First-principles data

Calculations on a GaLiS₂(012) slab (Pca2₁) with r²SCAN yield a surface energy of 0.62 J/m2.